DFT results

With r²SCAN, we obtain for a (10-10)-oriented Pt3Sn surface (P6_3/mmc, No. 194) (9.8 Å thin film) a density of states N(E) averaged over approximately EF ± 0.2 eV of 0.769 states/eV per atom. Calculations on the (100) surface of PdAuAg4 (C2/m) (17.0 Å film) with HSE12 yield a density of states N(E) averaged over approximately EF ± 0.2 eV of 0.204 states/eV per atom. With PBEsol, we obtain for the (100) surface of Ca3Mg2In2 (Immm) (9.3 Å film) a density of states N(E) averaged over approximately EF ± 0.2 eV of 0.700 states/eV per atom. With r2SCAN+SOC, we obtain for a (10-10)-oriented Sc3Rh2PdGa3 surface (P-62m, No. 189) (18.6 Å thin film) (remark: doubtful) a density of states N(E) averaged over approximately EF ± 0.2 eV of 0.657 states/eV per atom. Calculations on a thin (11-20)-oriented layer of Mg3Pd (thickness of about 12 Å, with substitution of the outermost Mg by Li) with HSE06 (remark: doubtful) yield a density of states N(E) averaged over approximately EF ± 0.2 eV of 0.358 states/eV per atom. Calculations on a (11-20)-oriented Rh2Co5 surface (R-3m, No. 166) (5.1 Å thin film) with r²SCAN yield a density of states N(E) averaged over approximately EF ± 0.2 eV of 0.834 states/eV per atom, a DOS spin polarization near EF of -60.23 % and a max. atomic spin moment ms of 2.120 μB. With PBEsol+SOC, we obtain for the (110) surface of CoNi3 (P4/mmm) (3.5 Å film) a density of states N(E) averaged over approximately EF ± 0.2 eV of 1.595 states/eV per atom, a max. atomic spin moment ms of 1.860 μB and a maximum magnitude of the site-projected orbital moment of 0.104 μB. With r2SCAN+SOC, we obtain for a (001)-oriented La4RhIn surface (C2/c, No. 15) (11.2 Å thin film) a density of states N(E) averaged over approximately EF ± 0.2 eV of 1.056 states/eV per atom. Calculations on MAX-phase V2GaC with HSE06 yield a density of states N(E) averaged over approximately EF ± 0.2 eV of 0.426 states/eV per atom. With GAM, we obtain for H2V2O5 (C2/m) a density of states N(E) averaged over approximately EF ± 0.2 eV of 0.333 states/eV per atom, a DOS spin polarization near EF of 100 % and a max. atomic spin moment ms of 1.123 μB. With PBEsol, we obtain for the (10-10) surface of rhombohedral BaBiO3 (R-3) (5.3 Å film) a density of states N(E) averaged over approximately EF ± 0.2 eV of 0.468 states/eV per atom. With r²SCAN, we obtain for NbW2 (P-3m1, No. 164) a density of states N(E) averaged over approximately EF ± 0.2 eV of 0.417 states/eV per atom. Calculations on the (100) surface of LaPdAuGe2 (P4/nmm) (8.8 Å film) with HSE12 yield a density of states N(E) averaged over approximately EF ± 0.2 eV of 0.486 states/eV per atom. Calculations on a (110)-oriented CoPt2 surface (I4/mmm, No. 139) (7.6 Å thin film) with HSE06 yield a density of states N(E) averaged over approximately EF ± 0.2 eV of 0.363 states/eV per atom, a DOS spin polarization near EF of 0.19 % and a max. atomic spin moment ms of 2.593 μB. With BLYP, we obtain for CaRuNiSi2 (I-4m2, No. 119) a density of states N(E) averaged over approximately EF ± 0.2 eV of 0.377 states/eV per atom. With MS-PBEl, we obtain for BaAu2GaSi (P4/nmm, No. 129) a density of states N(E) averaged over approximately EF ± 0.2 eV of 0.434 states/eV per atom. With PBEsol, we obtain for Nb2RhCo2 (P4/mbm, No. 127) a density of states N(E) averaged over approximately EF ± 0.2 eV of 0.808 states/eV per atom, a G_VRH of 98.26 GPa, a Hill Young's modulus EH of 260.0 GPa, an elastic constant C11 of 361.1 GPa, an elastic constant C12 of 189.8 GPa and an elastic constant C13 of 190.7 GPa. Calculations on a (101)-oriented ordered NbW0.2Mo0.8 surface (P4/mmm, No. 123) (12.5 Å thin film) with HSE06 (remark: doubtful) yield a density of states N(E) averaged over approximately EF ± 0.2 eV of 0.685 states/eV per atom. With r2SCAN+D3(BJ), we obtain for TiWN2 (P3m1, No. 156) a density of states N(E) averaged over approximately EF ± 0.2 eV of 0.600 states/eV per atom. With PBEsol, we obtain for a (110)-oriented NiCuAl2 surface (Fm-3m, No. 225) (4.1 Å thin film) a density of states N(E) averaged over approximately EF ± 0.2 eV of 0.342 states/eV per atom. With r²SCAN, we obtain for a (001)-oriented LaNiGe2 surface (Cmcm, No. 63) (6.3 Å thin film) a density of states N(E) averaged over approximately EF ± 0.2 eV of 0.779 states/eV per atom. With HISS, we obtain for a (100)-oriented YFe4Si2 surface (P4_2/mnm, No. 136) (3.5 Å thin film) a density of states N(E) averaged over approximately EF ± 0.2 eV of 0.259 states/eV per atom and a max. atomic spin moment ms of 3.092 μB. With r2SCAN+SOC, we obtain for a (10-10)-oriented BaRh2In surface (R-3m, No. 166) (5.3 Å thin film) a density of states N(E) averaged over approximately EF ± 0.2 eV of 0.689 states/eV per atom. With TM, we obtain for a (100)-oriented TiPd2Sn surface (I4/mmm, No. 139) (6.4 Å thin film) a density of states N(E) averaged over approximately EF ± 0.2 eV of 1.102 states/eV per atom. Calculations on Hf3C2N (P-3m1, No. 164) with PBEsol yield a density of states N(E) averaged over approximately EF ± 0.2 eV of 0.160 states/eV per atom, a G_VRH of 200.8 GPa, a Hill Young's modulus EH of 478.6 GPa, an elastic constant C11 of 524.3 GPa, an elastic constant C12 of 123.6 GPa and an elastic constant C13 of 131.8 GPa. With optB88-vdW, we obtain for a (101)-oriented ordered MgIn0.8Al0.2 surface (P4/mmm, No. 123) (9.4 Å thin film) (remark: doubtful) a density of states N(E) averaged over approximately EF ± 0.2 eV of 0.480 states/eV per atom. With PBEsol, we obtain for Pd5CuIn4 (P4/mmm, No. 123) a density of states N(E) averaged over approximately EF ± 0.2 eV of 0.373 states/eV per atom. Calculations on a (110)-oriented La2AsSe surface (P4/mmm, No. 123) (6.1 Å thin film) with r²SCAN yield a density of states N(E) averaged over approximately EF ± 0.2 eV of 0.492 states/eV per atom. Calculations on a thin (100)-oriented layer of ScNiSn (film thickness ~10 Å) with HSE06 yield a density of states N(E) averaged over approximately EF ± 0.2 eV of 0.276 states/eV per atom. With LDA, we obtain for a (100)-oriented BaCoAuP surface (P4/nmm, No. 129) (5.7 Å thin film) a density of states N(E) averaged over approximately EF ± 0.2 eV of 0.600 states/eV per atom and a max. atomic spin moment ms of 0.000 μB. With PBEsol, we obtain for the (11-20) surface of Nb4AlC2P (P-6m2) (7.9 Å film) a density of states N(E) averaged over approximately EF ± 0.2 eV of 0.692 states/eV per atom. With BEEF-vdW, we obtain for a (010)-oriented Ru2CuAl3 surface (Cmmm, No. 65) (18.7 Å thin film) a density of states N(E) averaged over approximately EF ± 0.2 eV of 0.370 states/eV per atom.